Calculated properties

At the transition-state theory on HSE06-D3(BJ)//r²SCAN+rVV10 level, the reaction O-SiH3* + H2Se → O-SiH2(SeH)* + H2 (co-reactant's ligand exchange; following O-H* + SiH3(NiPr2) → O-SiH3* + HNiPr2; the grafted Si is bonded to one O of the surface) on low-cristobalite SiO2(101) carrying 4.9 single (Q³) SiOH groups per 100 Å² (1.63 nm² cell) (remark: r2SCAN+rVV10 missed its lab check on barriers) shows a decadic logarithm of the unimolecular rate constant (s⁻¹) for reaction of the adsorbed complex at 300 °C of -3.9 and a decadic logarithm of the unimolecular rate constant (s⁻¹) for reaction of the adsorbed complex at 400 °C of -1.8.
According to transition-state theory on HSE06-D3(BJ)//r²SCAN+rVV10, the reaction O-H* + SiH4 → O-SiH3* + H2 (first ligand exchange) on hydroxylated HfO2(-111) of the monoclinic phase, with 2.3 terminal and 2.3 bridging OH groups per nm² (1.31 nm² cell) (remark: r2SCAN+rVV10 missed its lab check on barriers; the saddle may be that of another motion; this method's largest rise lies between other states) has a decadic logarithm of the unimolecular rate constant (s⁻¹) for reaction of the adsorbed complex at 300 °C of 8.8 and a decadic logarithm of the unimolecular rate constant (s⁻¹) for reaction of the adsorbed complex at 400 °C of 9.5.
At the transition-state theory on HSE06-D3(BJ)//r²SCAN+rVV10 level, the etch step (*N)2(*NH)SiF + HF(g) → (*N)2SiF2···*NH2 (HF adding across the Si-N back bond (to *NH), with a neighbouring group of the surface as the proton's relay) on OH/NH-terminated β-Si3N4(0001) (6.0 OH/nm², 6.0 NH/nm²) (1.50 nm² cell) (remark: r2SCAN+rVV10 missed its lab check on barriers; the surface is metastable, as it has a lower form) shows a decadic logarithm of the barrier-crossing rate constant in s⁻¹ from the adsorbed state at 25 °C of -10.6, a decadic logarithm of the barrier-crossing rate constant in s⁻¹ from the adsorbed state at 250 °C of -1.0 and a decadic logarithm of the barrier-crossing rate constant in s⁻¹ from the adsorbed state at 600 °C of 4.1.
According to transition-state theory on RPBE//r²SCAN+rVV10, the etch step (*Ge)GeCl3 + HF(g) + H2O(g) → *GeH + GeCl3F(g) + H2O(g) (HF breaking the last Ge-Ge back bond, with H2O as the proton's relay) on H-terminated Ge(111) (one H per surface Ge atom) (1.25 nm² cell) (remark: r2SCAN+rVV10 missed its lab check on barriers) has a decadic logarithm of the barrier-crossing rate constant in s⁻¹ from the adsorbed state at 25 °C of -29.1.
At the transition-state theory on r²SCAN+rVV10 level, the reaction O-H* + Ti(C5Me5)(OMe)3 → O-Ti(C5Me5)(OMe)2* + MeOH (first ligand exchange) on hydroxylated α-Al2O3(0001), with 15.3 bridging OH per nm² (1.37 nm² cell) (remark: this method missed its lab check on barriers) shows a decadic logarithm of the unimolecular rate constant (s⁻¹) for reaction of the adsorbed complex at 100 °C of -4.3, a decadic logarithm of the unimolecular rate constant (s⁻¹) for reaction of the adsorbed complex at 200 °C of -0.8, a decadic logarithm of the unimolecular rate constant (s⁻¹) for reaction of the adsorbed complex at 300 °C of 1.6 and a decadic logarithm of the unimolecular rate constant (s⁻¹) for reaction of the adsorbed complex at 400 °C of 3.2.
At the transition-state theory on r²SCAN+rVV10 level, the etch step *SnF2 + HCl(g) → *SnF2-Cl + H (on 1 O) (HCl splitting its H-Cl bond) on fluorinated rutile SnO2(110), with 4.7 terminal F and 4.7 bridging F per nm² (at a site with one Sn that starts bonded to O at 2.02, O at 2.02, O at 2.03, O at 2.03, F at 2.08 and F at 2.08 Å, 1.29 nm² cell) (remark: not checked against measurements; may be too low, as electrons may enter the slab's coarsely sampled conduction band; sensitive to the slab's thickness) shows a decadic logarithm of the barrier-crossing rate constant in s⁻¹ from the adsorbed state at 25 °C of -11.2, a decadic logarithm of the barrier-crossing rate constant in s⁻¹ from the adsorbed state at 250 °C of -2.0 and a decadic logarithm of the barrier-crossing rate constant in s⁻¹ from the adsorbed state at 600 °C of 2.9.
According to transition-state theory on rev-vdW-DF2//r²SCAN+rVV10, the reaction SiHCl2* → SiCl2* + H* (decomposition of an adsorbed fragment; the group's H moves to a surface Si atom that is three or more bonds from its site, and its Si atom bonds to a surface Si atom that is bonded to its site) at neighbouring atoms of two dimers in one row (Si-SiHCl2 and Si-H) on otherwise clean silicon (001)-(2×1) surface (2.36 nm² cell) (remark: r2SCAN+rVV10 missed its lab check on barriers; a lower path may exist; the reference surface isn't in its lowest form; the reference surface relaxed to a lower form) has a common logarithm of the reaction rate constant over the barrier (s⁻¹) at T = 400 °C of 6.9, a common logarithm of the reaction rate constant over the barrier (s⁻¹) at T = 600 °C of 8.3, a common logarithm of the reaction rate constant over the barrier (s⁻¹) at T = 800 °C of 9.2 and a common logarithm of the reaction rate constant over the barrier (s⁻¹) at T = 1000 °C of 9.8.
According to transition-state theory on rev-vdW-DF2//r²SCAN+rVV10, the reaction AsH2C(CH3)3(g) → AsHC(CH3)3* + H* (dissociative adsorption; AsHC(CH3)3 goes to the Ga atom and H to the As atom) at two bonded surface atoms (bare Ga and bare As) on clean GaAs(111)A-(2×2) surface (1.66 nm² cell) (remark: r2SCAN+rVV10 missed its lab check on barriers) has a log k (base 10, s⁻¹) referenced to the adsorbed state, T = 400 °C of 4.9, a log k (base 10, s⁻¹) referenced to the adsorbed state, T = 550 °C of 6.4 and a log k (base 10, s⁻¹) referenced to the adsorbed state, T = 700 °C of 7.4.